Computed values

According to HISS, As on the O site in monoclinic HfO2 (space group P21/c) (4-fold Hf-coordinated O site, mean distance 2.20 Å, total magnetic moment 1 μB for q = +4 and 0 μB for q = +3) (remark: it has rearranged away from the named sites; one charge is never the lowest (negative U); an unsure charge correction; the host also self-traps holes; such values missed their lab check) has a classical (Franck-Condon) emission energy for radiative hole capture at charge +3 of 1.00 eV and a vertical valence-band-to-defect transition energy, initial charge +4 of 2.97 eV.
According to DFT-HSE06, Ti on the Si site in β-Si3N4 (total magnetic moment 0 μB for q = 0 and 1 μB for q = -1) (remark: such energies were too low in their lab check) has a vertical emission energy for radiative capture of an electron by the defect in charge state 0 of 1.42 eV, a vertical electron photoionization energy of the defect in charge state -1 of 2.96 eV, a classical (Franck-Condon) emission energy for radiative hole capture at charge -1 of 2.80 eV and a vertical valence-band-to-defect transition energy, initial charge 0 of 4.34 eV.
At the DFT-HSE06 level, a substitutional As atom neighboring a substitutional Se atom in Si (total magnetic moment 0 μB for q = +1 and 1 μB for q = 0) (remark: such energies were too low in their lab check) shows a vertical emission energy for radiative capture of an electron by the defect in charge state +1 of 0.10 eV, a vertical electron photoionization energy of the defect in charge state 0 of 0.17 eV, a classical (Franck-Condon) emission energy for radiative hole capture at charge 0 of 0.97 eV and a vertical valence-band-to-defect transition energy, initial charge +1 of 1.04 eV.
At the DD-r2SCAN level, a Mo interstitial defect in 4H-SiC (space group P63mc) (total magnetic moment 1 μB for q = +1 and 0 μB for q = 0) (remark: such values missed their lab check) shows a vertical emission energy for radiative capture of an electron by the defect in charge state +1 of 1.03 eV, a vertical electron photoionization energy of the defect in charge state 0 of 1.83 eV, a classical (Franck-Condon) emission energy for radiative hole capture at charge 0 of 1.67 eV and a vertical valence-band-to-defect transition energy, initial charge +1 of 2.47 eV.
According to DD-r2SCAN, Sc on the Si site in alpha-quartz SiO2 (space group P3221) (total magnetic moment 1 μB for q = 0 and 0 μB for q = -1) (remark: such values missed their lab check) has a vertical emission energy for radiative capture of an electron by the defect in charge state 0 of 5.59 eV, a vertical electron photoionization energy of the defect in charge state -1 of 8.91 eV, a classical (Franck-Condon) emission energy for radiative hole capture at charge -1 of 1.67 eV and a vertical valence-band-to-defect transition energy, initial charge 0 of 4.99 eV.